Computed values

HSE06 ΔSCF on r2SCAN+rVV10 geometries run on bare monoclinic HfO2(-111), surface Hf atom (bonded to 6 O, and to Cl of the adsorbate; 1.3 Å below the adsorbate-free surface's top heavy atom; one of 2 alike) beside reacted Cl2 (split into Cl (on O) and Cl (on Hf)), coverage 0.76 per nm² (remark: its lab check passed, but had no case like this; its calibration, in a metal, may not carry over; other products may be lower; less sure for a transition metal in a compound) finished: Hf 4f7/2 core ionization energy (relative to the vacuum level of the surface with no adsorbate, calibrated using one experimental peak) = 21.69 eV
HSE06 ΔSCF on r2SCAN+rVV10 geometries run on α-cristobalite SiO2(101) with 4.9 single silanols per nm², Hf atom (in BCl3HHfO2; bonded to 2 O and 3 Cl, and to O of the surface) of the adsorbed product of the step B-O-H* + HfCl4 → B-O-HfCl3* + HCl (earlier: BCl3 binds at O-H and loses Cl as HCl, then H2O replaces the grafted group's Cl with OH, releasing HCl (twice)), coverage 0.61 per nm² (remark: its lab check passed, but had no case like this; its calibration, in a metal, may not carry over; the product may have lower forms; less sure for a transition metal in a compound) finished: Hf 4f7/2 core ionization energy (relative to the vacuum level of the surface with no adsorbate, calibrated using one experimental peak) = 22.99 eV